{"compound": "amorphous SrTiO3 with one added Ni atom", "system": "net charge 0, mean of per-cell minimum-energy sites", "method": "r²SCAN", "remark": "this method missed its lab check; a learned potential made the glass", "dNN of Ni [Å]": 1.80}
{"compound": "Ni interstitial in amorphous SiBCN with an H content of 8%", "system": "net charge +1, mean of per-cell minimum-energy sites", "method": "r²SCAN", "remark": "this method missed its lab check; the glass is a bond-switching model; the guest binds to a flaw of the glass in some cells; charge or spin leaves the guest in some cells", "dNN of Ni [Å]": 1.95}
{"compound": "extra Ni atom in OSG (SiCOH) with a CH3:Si ratio of 1:3", "system": "net charge -1, mean of per-cell minimum-energy sites", "method": "r²SCAN", "remark": "this method missed its lab check; the glass is a bond-switching model", "dNN of Ni [Å]": 1.88}
{"compound": "GaP", "space_group": "F-43m", "system": "interstitial Ni at the P core of the Lomer edge dislocation, Burgers vector 1/2⟨110⟩, line along ⟨110⟩, glide plane (001), core structure: 5/7 ring, one defect per 15.4 Å of line", "method": "r²SCAN", "remark": "the crystal between the cell's cores is strongly sheared", "nearest-neighbor distance of Ni at the dislocation core, charge state 0 [Å]": 2.23, "Löwdin charge on Ni at the dislocation core in charge state 0 [e]": 0.54, "separation between the most favourable binding site and the centre of the dislocation core in charge state 0 [Å]": 3.3, "excess Voronoi volume, in the undecorated dislocation core, of the lowest-energy site for defect charge 0 [%]": 12.5}